DFT results

We ran rev-vdW-DF2 on r2SCAN+rVV10 geometries on an isolated N atom on a suspended pristine bilayer of hexagonal SiO₂ (remark: r2SCAN+rVV10 missed the one such barrier measured; partly strain, at r2SCAN+rVV10's lattice constant) and found that its energy at the translocation transition state referenced to the gas-phase atom is 0.21 eV and its energy relative to ½ N2 (at the transition state for passing through) is 5.32 eV. When tetragonal (P42/nmc) HfO2 with Sn on 25% of the cation sites (stress-free, one quasi-random Hf24Sn8O64 cell) is calculated with r2SCAN+rVV10 (remark: the tetragonal cell is distorted, and is tetragonal only on average), the volume per cation is 33.80 Å3. We ran LAK on r2SCAN geometries on an In atom (neighbours O at 2.06, 2.11, 2.13, 2.18 and 2.22 Å; nearest metal Zn at 2.99 Å; 3.53 Å from the defect) at an O vacancy (charge +1; the missing O was bonded to 3 In and 1 Zn; nearest metals In at 2.3 Å, Zn at 2.5 Å, In at 2.5 Å, In at 2.6 Å and In at 3.0 Å) in a-InGaZnO (In:Ga:Zn = 1:3:6) (remark: not checked against measurements; a learned potential made the glass; it may ionize in a larger cell; the isotropic part lacks core polarization; this form is never the stable one in HSE06) and found that its isotropic hyperfine parameter a for In-115 is 91.0 MHz, its principal value of A(¹¹⁵In) with the smallest magnitude is 89.0 MHz, its second-strongest principal hyperfine coupling to the indium-115 nucleus is 91.0 MHz and its largest-magnitude principal value of the ¹¹⁵In hyperfine tensor is 93.0 MHz. When an O atom (of a hydroxyl; neighbours Ga at 1.88 Å (which has 4 O), Zn at 1.93 Å (4 O); H at 1.005 Å; 1.0 Å from the defect) at interstitial H (charge +1; as a hydroxyl; nearest metals Ga at 2.5 Å, Zn at 2.5 Å, Zn at 2.9 Å, In at 3.1 Å and In at 3.4 Å) in low-density amorphous structure of InGaZnO₄ at 5.24 grams per cubic centimetre is calculated with r²SCAN (remark: not checked against measurements; a learned potential made the glass; without the cell's charged background, about 0.2 eV higher per unit of positive charge; with the core hole its sign may differ), the O 1s XPS binding energy shift (initial-state approximation) referenced to the mean of all O sites in the defect-free film is 0.61 eV and the initial-state contribution to the O 1s binding energy shift, referenced to the same atom with no defect present is 0.72 eV. We ran LDA on layered hexagonal (held flat) GaN with Sc on 41.7% of the cation sites (clamped to the wurtzite phase's (0001) plane at -1% biaxial strain, one quasi-random Ga28Sc20N48 cell) (remark: not checked against measurements) and found that its a is 3.270 Å and its c-axis length is 4.771 Å. When Si_Ga at the (110) APB in GaP [F4̄3m, #216] (laterally shifted from the ideal geometry, q = +1, referenced to the corresponding bulk site) is calculated with HSE06 on r2SCAN geometries (VASP) (remark: not checked against measurements; the reference site may not be converged), the E_seg (0.9 Å from the fault midplane, coordinated by 3 P + 1 Ga) is -0.150 eV and the site energy at 2.9 Å from the fault center with 4 P neighbors is 0.122 eV. When the unimolecular gas-phase decomposition of SiH₂(AsH₃) to SiH₂ + AsH₃ is calculated with CCSD(T)//ωB97X-D3(BJ) (remark: not checked against measurements), the bond dissociation energy at 0 K is 0.73 eV. We ran HSE06 (relaxed in HSE06) on an O vacancy in amorphous Ga-Zn oxide (Ga:Zn = 1:1) (162-atom sample no. 8) (remark: a learned potential made the glass; not checked against measurements; the RPA puts such levels lower in energy) and found that its E_C − ε(+2/0) with each charge state at its lowest-energy site is -0.14 eV. When the gas-phase reaction Ir(EtCp)(C2H4)2 → Ir(EtCp)(C2H4) + C2H4 is calculated with CCSD(T)//PBE0-D3(BJ) (remark: not checked against measurements), the bond dissociation enthalpy at 298 K is 199.6 kJ/mol. We ran HSE06-D3//r2SCAN+rVV10 on (benzene)(1,3-cyclohexadiene)ruthenium adsorbed on amorphous Si3N4 with 4.3 NH2 and 4.3 NH per nm² (coverage 0.86 per nm², intact) (remark: not checked against measurements; one small patch, and a learned potential made the glass; the surface is metastable, as it has a lower form) and found that its adsorption energy (negative if bound) is -1.03 eV. We ran CCSD(T)//ωB97X-D3(BJ) on the gas-phase dissociative electron attachment e⁻ + BH2I → BHI⁻ + H (remark: not checked against measurements) and found that its minimum energy thermochemically required for the reaction at 0 K is 3.18 eV. When the gas-phase reaction TaMe3 → TaMe2 + Me is calculated with a collision-limit estimate on ωB97M(2)//PBE0-D3(BJ) (remark: not checked against measurements; a ground state's spin is unsure), the log10 k_∞ (s⁻¹), upper bound, 200 °C is -17.3, the log10 k_∞ (s⁻¹), upper bound, 300 °C is -11.3 and the log10 k_∞ (s⁻¹), upper bound, 400 °C is -7.0. We ran RPBE//rev-vdW-DF2 on the step with initial state cyclo[CCHCHCHCH]* and final state CHCHCHCHC* on Ir (111) (remark: not checked against measurements) and found that its energy change of the surface reaction, each species adsorbed on its own is -0.75 eV. When the gas-phase dissociative electron attachment e⁻ + SnMeCl → SnMe⁻ + Cl is calculated with B2GP-PLYP-D3(BJ)//ωB97X-D3(BJ) (remark: not checked against measurements), the minimum energy thermochemically required for the reaction at 0 K is 3.13 eV. When the loss of one H atom from adsorbed BH₃ to the Ru(0001) surface, leaving BH₂* and H* is calculated with RPBE//rev-vdW-DF2 (remark: not checked against measurements), the energy change of the surface reaction, each species adsorbed on its own is 0.12 eV. When perovskite-type SrTiO₃ in which lanthanum replaces 1 of the strontium atoms and aluminum replaces 1 of the titanium atoms in 4 formula units (lowest arrangement found, (111) film clamped to the lattice of SrRuO3, space group P1, pseudocubic axes a ≤ b ≤ c) is calculated with PBEsol (remark: not checked against measurements; functionals disagree on how polar it is; for one orientation of the dopants; omits the quantum motion that keeps real SrTiO3 non-polar; includes local shifts around the defects), the average polar displacement of Ti along a is 0.003 Å, the average polar displacement of Ti along b is 0.035 Å and the average polar displacement of Ti along c is 0.004 Å. When BHBr₂ adsorbed on the W(110) surface is calculated with optB88-vdW//rev-vdW-DF2 (remark: the same calculation in rev-vdW-DF2 missed its lab check on binding energies; some starts fell apart, so it may be short-lived), the harmonic Gibbs free energy of adsorption at 10 Pa and 200 °C is -1.39 eV, the harmonic Gibbs free energy of adsorption at 10 Pa and 300 °C is -1.12 eV and the harmonic Gibbs free energy of adsorption at 10 Pa and 400 °C is -0.86 eV. We ran transition-state theory on PBE0-D3(BJ) on the gas-phase reaction BiH2Et → BiH + C2H6 (remark: not checked against measurements; a structure keeps a stray imaginary mode; the products need a change of spin) and found that its base-10 logarithm of the high-pressure limiting rate constant (in s⁻¹) at 200 °C is -2.3, its base-10 logarithm of the high-pressure limiting rate constant (in s⁻¹) at 300 °C is 0.4 and its base-10 logarithm of the high-pressure limiting rate constant (in s⁻¹) at 400 °C is 2.4. We ran transition-state theory on HSE06-D3(BJ)//r2SCAN+rVV10 on the reaction O-H* + Hf(NMe2)4 → O-Hf(NMe2)3* + HNMe2 (Hf(NMe2)4 = tetrakis(dimethylamido)hafnium) at a full inhibitor layer of methoxytrimethylsilane (bound by SiMe3(OMe) + H* → SiC3H9* + CH4O; 2.5 per nm²) on a-HfO₂ slab with 6.7 surface OH per nm² (surface cell area 1.19 nm², p = 10 Pa) (remark: not checked against measurements; a surface atom is drawn up, over an unknown barrier; one patch of a glass that a learned potential made; the top may be a constrained point on the way into the layer; with estimated vibrations) and found that its activation energy of the reaction from the adsorbed state, from the local Arrhenius slope at 250 °C is 1.62 eV, its log10 k_fwd (k_fwd in s⁻¹, adsorbed reactant) at 250 °C is -5.8, its log k_b (base 10, backward reaction, s⁻¹) at 250 °C is 5.6 and its log10 of the reactive sticking coefficient at 250 °C is -16.2. We ran transition-state theory on rev-vdW-DF2//r2SCAN+rVV10 on the reaction Mo(CO)6 → Mo(CO)5* + CO* at a full inhibitor layer of trimethoxy(propyl)silane (bound by Si(nPr)(OMe)3 → SiC5H13O2* + CH2O* + ½ H2; 2.0 per nm²), less one molecule per cell, on clean Mo(110) (surface cell area 1.54 nm², p = 10 Pa) (remark: not checked against measurements; from a constrained structure, not a true saddle; the inhibitors move aside, over an unknown barrier; with estimated vibrations) and found that its log10 k_fwd (k_fwd in s⁻¹, adsorbed reactant) at 250 °C is 12.6, its log k_b (base 10, backward reaction, s⁻¹) at 250 °C is 8.3 and its log10 of the reactive sticking coefficient at 250 °C is 0.0. We ran PBE0-D3(BJ)//ωB97X-D3(BJ) on the reactant complex of the gas-phase reaction Si(OCH3)3(CH2CH2CH3) + Si(OH)2(OSiH3)2 → Si(OCH3)2(CH2CH2CH3)(OSi(OH)(OSiH3)2) + CH3OH (singlet; second reactant: a molecular model of a geminal silanol; surface modeled: silica) (remark: not checked against measurements) and found that its H_rel (298 K, separated reactants as zero) is -49.9 kJ/mol. When an ordered monolayer of the phosphonic acid C18H39O3P (R-PO(OH)2 → RPO3H* + ½ H2, R = octadecyl) on clean Ag(111) (packing density 3.97 molecules/nm², 2 per supercell) is calculated with r2SCAN+rVV10 on rev-vdW-DF2 geometries (remark: not checked against measurements), the ΔE_rxn per molecule (vs uncoated surface + gas, negative if favourable) is -2.85 eV and the substrate workfunction (WF) before SAM deposition is 4.55 eV. We ran B3LYP-D4/C-PCM on the third intermediate in the aqueous cleavage of the Si-N bond of SiF3-N(SiH3)2 (a cluster model of silicon nitride) by H2PO4⁻ (3 further explicit waters, etchant at 1 mol/L, associative path; at this point: adduct) and found that its Si–N(leaving group) distance is 1.805 Å. When the reaction MoF₆(g) + e⁻ → MoF₅⁻(g) + F(g) is calculated with PBE0-D3(BJ)//ωB97X-D3(BJ) (remark: not checked against measurements), the minimum energy thermochemically required for the reaction at 0 K is 0.43 eV. We ran transition-state theory on optB88-vdW//r2SCAN+rVV10 on dicarbonyl(cyclopentadienyl)cobalt adsorbed on Cu₂O(100) with a bridging OH density of 5.6 nm⁻², as a model of the native oxide on Cu (surface cell area 1.43 nm², p = 10 Pa) (remark: not checked against measurements) and found that its common logarithm of the fraction of sites occupied by the intact molecule at equilibrium at 250 °C, disregarding reactions is -6.0. When an O atom (of a hydroxyl; neighbours Ga at 1.92 Å (which has 4 O), Zn at 2.04 Å (4 O), In at 2.47 Å (6 O); H at 1.002 Å; 1.0 Å from the defect) at interstitial H (charge +1; as a hydroxyl; nearest metals Zn at 2.2 Å, Ga at 2.4 Å, In at 2.5 Å, In at 2.8 Å and In at 2.9 Å) in amorphous In-Ga-Zn oxide (In:Ga:Zn = 5:1:3) is calculated with r2SCAN with half a core hole (remark: such values missed their lab check; a learned potential made the glass), the O K-edge absorption onset shift relative to the same atom without the defect is 2.15 eV and the O K-edge XANES centroid shift (same atom, with defect minus without) is 1.18 eV. We ran a collision-limit estimate on PBE0-D3(BJ) on the gas-phase reaction AlMe2F → AlMeF + Me (remark: not checked against measurements) and found that its log10 k_∞ (s⁻¹), upper bound, 200 °C is -19.3, its log10 k_∞ (s⁻¹), upper bound, 300 °C is -12.8 and its log10 k_∞ (s⁻¹), upper bound, 400 °C is -8.3. We ran r2SCAN+rVV10//rev-vdW-DF2 on SiHI adsorbed on the Cu(111) surface (remark: the same calculation in rev-vdW-DF2 missed its lab check) and found that its formation energy relative to SiH₄(g), HI(g) and H₂(g) is -1.63 eV. We ran PBEsol + Boltzmann transport with a constant relaxation time on AlB₂ [P6/mmm, #191] (relaxed using the r2SCAN functional) (remark: the same calculation in r2SCAN missed its lab check on Hall coefficients for a constant mean free path) and found that its low-field ordinary Hall constant at 295 K for a field applied along the a direction (positive if hole-like) is -1.37 ×10⁻¹⁰ m³/C, its ordinary Hall resistivity per unit field ρ_H/B at 295 K for weak B along c (negative for electron-like conduction) is 0.401 ×10⁻¹⁰ m³/C and its orientationally averaged weak-field ordinary Hall coefficient at 295 K is -0.778 ×10⁻¹⁰ m³/C. We ran PBEsol on ruthenium interstitial migration in sinoite (Si₂N₂O) (path: the lowest for long-range travel along one line, charge +1) (remark: a rival form or path lies close; not checked against measurements) and found that its migration volume (positive if pressure raises the barrier) is 7.3 Å3. We ran PBEsol ΔSCF on r2SCAN+rVV10 geometries on a surface Ni atom (bonded to 6 Al and 4 Ni, and to I of the adsorbate; 0.2 Å below the adsorbate-free surface's top heavy atom; one of 3 alike) beside reacted TiI4 (split into I3Ti (on Ni) and I (on Al and Ni)) on bare NiAl (110) substrate (at a coverage of 1.08/nm²) (remark: its lab check passed, but had no case like this; other products may be lower) and found that its binding energy E_b of the nickel 2p3/2 level with respect to the Fermi energy after calibration to one experimental line is 852.63 eV and its Ni 2p3/2 relative binding energy (substrate line set to zero) is -0.25 eV. We ran rev-vdW-DF2 on SiH₂OH adsorbed on Ru/Si-terminated CsCl-type RuSi(110) (remark: this method missed its lab check) and found that its formation energy relative to H₂O(g), SiH₄(g) and H₂(g) is -2.15 eV.